{"formula": "NaTlO2", "sg": "P63/mmc", "case": "Hg substituting for Na, 1 in 8", "xc": "r²SCAN", "energy of substitution [eV]": 2.9}